Simulation summary

Calculations on the Fe–Li complex ($\mathrm{Fe_{Ga}}$–$\mathrm{Li_{i}}$) in gallium nitride (charge 0, spin 2, about Cs symmetry, nucleus: Fe with 4 N at 1.97 to 2.15 Å and 1 Li at 2.33 Å, part of the defect and with the most spin) with r2SCAN on HSE06 geometries (remark: transition-metal guests' couplings missed their lab check; the orbital term is left out, and may be large) yield a ⁵⁷Fe isotropic HFC constant of -7.40 MHz and a ⁵⁷Fe dipolar hyperfine parameter A$_{dip}$ (A∥ = A$_{iso}$ + 2A_dip) of 5.27 MHz.
Calculations on Fe on B's site in BN (space group F-43m) (charge 0, spin 5/2, about Td symmetry, nucleus: Fe with 4 N at 1.81 Å, part of the defect and with the most spin) with HSE06 hybrid DFT (remark: transition-metal guests' couplings missed their lab check; the orbital term is left out, and may be large) yield a ⁵⁷Fe isotropic HFC constant of -12.7 MHz and a ⁵⁷Fe dipolar hyperfine parameter A$_{dip}$ (A∥ = A$_{iso}$ + 2A_dip) of 0.00 MHz.
Calculations on a Fe atom occupying a Mg lattice site in magnesium oxide (charge +2, spin 2, about D4h symmetry, nucleus: Fe with 6 O at 1.90 to 2.09 Å, part of the defect and with the most spin) with r2SCAN on HSE06 geometries (remark: transition-metal guests' couplings missed their lab check; the orbital term is left out, and may be large) yield a ⁵⁷Fe isotropic HFC constant of -12.8 MHz and a ⁵⁷Fe dipolar hyperfine parameter A$_{dip}$ (A∥ = A$_{iso}$ + 2A_dip) of 3.40 MHz.
With PBEsol on HSE06 geometries, we obtain for the Fe–Mg complex ($\mathrm{Fe_{Ga}}$–$\mathrm{Mg_{Ga}}$) in β-gallium oxide (space group C2/m) (charge +1, spin 3/2, on the Ga site with 6 O at a mean 2.00 Å and the Ga site with 6 O at a mean 2.00 Å, about C1 symmetry, nucleus: Fe with 6 O at 1.75 to 1.98 Å, part of the defect and with the most spin) (remark: transition-metal guests' couplings missed their lab check; the ground state is unsure; the orbital term is left out, and may be large) a ⁵⁷Fe isotropic HFC constant of -13.3 MHz and a ⁵⁷Fe dipolar hyperfine parameter A$_{dip}$ (A∥ = A$_{iso}$ + 2A_dip) of 0.36 MHz.
Calculations on Fe on Ti's site in rutile TiO2 (space group P42/mnm) (charge -1, spin 5/2, about D2h symmetry, nucleus: Fe with 6 O at 2.00 to 2.02 Å, part of the defect and with the most spin) with PBEsol on HSE06 geometries (remark: transition-metal guests' couplings missed their lab check; the orbital term is left out, and may be large) yield a ⁵⁷Fe isotropic HFC constant of -16.0 MHz and a ⁵⁷Fe dipolar hyperfine parameter A$_{dip}$ (A∥ = A$_{iso}$ + 2A_dip) of -0.06 MHz.